Computed values

trigonal S3SeSnV (P3m1) / r2SCAN+D3(BJ) / softest optical mode frequency at q = 0 (negative if unstable) -41.75 cm^-1
AlB2-type B2Ti, -1.2% (10-10) biaxial strain / DFT-PBEsol / softest optical mode frequency at q = 0 (negative if unstable) 533.6 cm^-1
Cd4SSe2Te (R3m), +1% biaxial strain in the (10-10) plane / Stillinger-Weber (force field) / softest optical mode frequency at q = 0 (negative if unstable) 44.23 cm^-1
tetragonal LaO2SbY (I4mm) / MACE-MPA-0 (machine-learned potential) / softest optical mode frequency at q = 0 (negative if unstable) 52.49 cm^-1
tetragonal N2SiZn (I-42d) / PET-MAD-S 1.6 (machine-learned potential) / softest optical mode frequency at q = 0 (negative if unstable) 187.4 cm^-1
MoPd4 (R-3m) / MEAM (force field) / softest optical mode frequency at q = 0 (negative if unstable) 57.97 cm^-1
orthorhombic AsCa2ClMg2Se2 (Imm2) / DFT-PBEsol / softest optical mode frequency at q = 0 (negative if unstable) 50.01 cm^-1 / ε∞ (isotropic average) 6.641 / static refractive index n(0) averaged over directions 2.577
tetragonal NbSnZr (I4/mmm), +2% (110) biaxial strain / DFT-r2SCAN / softest optical mode frequency at q = 0 (negative if unstable) 83.80 cm^-1
tetragonal AgFSeSn (P4/nmm) / SevenNet-0 (machine-learned potential) / softest optical mode frequency at q = 0 (negative if unstable) -64.97 cm^-1
W2Co3Al (Cmmm), -2.4% biaxial strain in the (001) plane / DFT-r2SCAN / softest optical mode frequency at q = 0 (negative if unstable) 60.61 cm^-1
B19 MoRh (Pmma), +1.2% uniaxial strain along [010] / DFT-PBEsol / softest optical mode frequency at q = 0 (negative if unstable) 79.61 cm^-1
CdIn2SiN4 (I-42m), at 10 GPa / DFT-HSE06 / softest optical mode frequency at q = 0 (negative if unstable) 125.7 cm^-1
triclinic C5H3ClN2O2 (P1), 6 GPa / r2SCAN+D3(BJ) / softest optical mode frequency at q = 0 (negative if unstable) 87.35 cm^-1
orthorhombic Ba2O3Zn (Pnma), using the Sr2ZnO3 cell parameters / DFT-HSE06 / softest optical mode frequency at q = 0 (negative if unstable) 51.79 cm^-1
trigonal AlB2P2Sb (P3m1) / BEEF-vdW / softest optical mode frequency at q = 0 (negative if unstable) 100.5 cm^-1
cubic Ca2FeO6Zr (Fm-3m) / DFT-PBEsol (remark: doubtful) / softest optical mode frequency at q = 0 (negative if unstable) -194.0 cm^-1
tetragonal CoIn2Ni (P4/mmm) / DFT-PBEsol / softest optical mode frequency at q = 0 (negative if unstable) 114.0 cm^-1
tetragonal AsRbSr (P4/nmm) / PET-OMat-S (machine-learned potential) / softest optical mode frequency at q = 0 (negative if unstable) 28.16 cm^-1
tetragonal ordered LiIn0.5Ga0.5O2 (I-4) / DFT-HSE06 / softest optical mode frequency at q = 0 (negative if unstable) 163.4 cm^-1
In2PdNi (P4/mmm), on the lattice of Mg2PdNi / DFT-r2SCAN / softest optical mode frequency at q = 0 (negative if unstable) 95.01 cm^-1
orthorhombic SiTe (Cmc2_1) / rev-vdW-DF2 / softest optical mode frequency at q = 0 (negative if unstable) 59.00 cm^-1
h-BN (P6_3/mmc), [11-20], [0001] shear strain component = +2.4% / GFN1-xTB (tight binding) / softest optical mode frequency at q = 0 (negative if unstable) 10.99 cm^-1
tetragonal HfPb2 (P4/nmm) / DFT-HSE06 / softest optical mode frequency at q = 0 (negative if unstable) 20.51 cm^-1
triclinic Cd2PbS2Se (P1), using the Cd2HgS2Se cell parameters / DFT-HSE06 / softest optical mode frequency at q = 0 (negative if unstable) 27.21 cm^-1